Calculated properties

compound	symmetry	case	functional	remark	result
MoNi₈	I4/mmm	Hᵢ×, supercell of 27 atoms	GAM	-	density of states within about 0.4 eV of the Fermi energy 1.224 states/eV per atom
Mn₃Rh₂Se₈	C2/m	-	DFT-PBEsol	not the ground state	density of states within about 0.4 eV of the Fermi energy 0.481 states/eV per atom; spin polarization near the Fermi level -12.22 %; max. atomic spin moment ms 4.112 μ_B
Ca3CoIn3Sn2	P-62m	Cd substituting for Sn, 1 in 6	SCAN+rVV10	-	density of states within about 0.4 eV of the Fermi energy 0.544 states/eV per atom
Ti₂IrPdCu₂Al₂	P-4m2	Au_Pd, sublattice concentration 1/4	DFT-r2SCAN	-	density of states within about 0.4 eV of the Fermi energy 0.483 states/eV per atom
NiAgCu₄Al₂	R3m	Al_Ag×, supercell of 32 atoms	r2SCAN+rVV10	-	density of states within about 0.4 eV of the Fermi energy 0.297 states/eV per atom
CaY₃Ag₄	P4/mmm	V_Y× (site 3 of 3), supercell of 32 atoms	DFT-PBEsol	-	density of states within about 0.4 eV of the Fermi energy 0.748 states/eV per atom
V₄AuC₂S	P-6m2	S_Au×, supercell of 32 atoms	LAK	-	density of states within about 0.4 eV of the Fermi energy 0.603 states/eV per atom
CrZn₇Ir	Imm2	-	DFT-PBEsol	-	density of states within about 0.4 eV of the Fermi energy 0.443 states/eV per atom; spin polarization near the Fermi level 3.27 %; max. atomic spin moment ms 2.540 μ_B; mixing enthalpy with respect to I4/mmm CrIr₈ and I4/mmm CrZn₈ -43.09 meV atom⁻¹
LaRh₆Ge₃As	P-6m2	Pb_Ge, sublattice concentration 1/9	rVV10	-	density of states within about 0.4 eV of the Fermi energy 0.417 states/eV per atom
VCu₃Ru₅	Imm2	-	DFT-HSE06	-	density of states within about 0.4 eV of the Fermi energy 0.595 states/eV per atom
CoPd₃Ni₃	Imm2	-	DFT-PBEsol	-	density of states within about 0.4 eV of the Fermi energy 1.324 states/eV per atom; spin polarization near the Fermi level -62.14 %; max. atomic spin moment ms 1.960 μ_B
Mo₂Cr	P-3m1	Re_Mo, sublattice concentration 1/18	DFT-r2SCAN	doubtful	density of states within about 0.4 eV of the Fermi energy 0.725 states/eV per atom
TiNb6Ga	Amm2	Mo substituting for Ti, 1 in 4	HISS	-	density of states within about 0.4 eV of the Fermi energy 0.777 states/eV per atom
La₄Zn₄Al₃In	Pm	-	DFT-PBEsol	-	density of states within about 0.4 eV of the Fermi energy 0.619 states/eV per atom; arithmetic mean of the Voigt and Reuss shear moduli 38.98 GPa; Young's modulus (Voigt–Reuss–Hill average) 95.75 GPa; maximum phonon frequency at Γ (simulation cell) 310.7 cm⁻¹; mixing enthalpy with respect to C2/m LaZnAl and C2/m LaZnIn 3.577 meV atom⁻¹; Poisson's ratio (Hill) 0.228
MgCu₆Zn₆	P6/mmm	-	BEEF-vdW	doubtful	density of states within about 0.4 eV of the Fermi energy 0.296 states/eV per atom
HfTiS₂Se₂	Pm	-	r2SCAN+D3(BJ)	-	density of states within about 0.4 eV of the Fermi energy 0.112 states/eV per atom
WMoCu2Al8	P312	neutral B interstitial, 36-atom cell	HSE12s+SOC	-	density of states within about 0.4 eV of the Fermi energy 0.374 states/eV per atom
BaCa₄Pd₅	P4/mmm	Au_Pd (13-fold site), sublattice concentration 1/20	DFT-PBEsol	-	density of states within about 0.4 eV of the Fermi energy 0.340 states/eV per atom
La₄SbAs₂Te	P2/m	Br_Te, sublattice concentration 1/4	optB88-vdW	-	density of states within about 0.4 eV of the Fermi energy 0.326 states/eV per atom
MgLa₂Zn₄In₃	C222	-	SG4	-	density of states within about 0.4 eV of the Fermi energy 0.403 states/eV per atom
V₆Ge₂P	P31m	-	MS0	-	density of states within about 0.4 eV of the Fermi energy 0.839 states/eV per atom
C15 TiCr₂	-	As_Cr, sublattice concentration 1/16	DFT (LDA)	doubtful: the average over energy may be far from the value at the Fermi level itself, and can even change the other way	density of states within about 0.4 eV of the Fermi energy 0.811 states/eV per atom
Ta₂Nb₂MoSe₁₀	R3m	V_Se× (site 8 of 10), supercell of 45 atoms	r2SCAN+D3(BJ)	-	density of states within about 0.4 eV of the Fermi energy 0.532 states/eV per atom
WVS₃Te	P3m1	-	SCAN+rVV10	-	density of states within about 0.4 eV of the Fermi energy 0.220 states/eV per atom; spin polarization near the Fermi level -5.39 %; max. atomic spin moment ms 1.191 μ_B